SiO2(101) surface in the α-cristobalite phase with a silanol number of 4.9 OH/nm² (single silanols), etch step (*O)GeF3 + HCl(g) → *OH + GeClF3(g) (HCl breaking the last Ge-O back bond; once the site has reacted with 2 HF; Ge in place of the reacting Si atom; the site also has a dative bond to *OH), 1.63 nm² cell
functional: HSE06-D3(BJ)//r2SCAN+rVV10 with a CCSD(T) cluster correction
remark: not checked against measurements; a better way to the gas may need less
energy required to desorb the volatile reaction product: 0.50 eV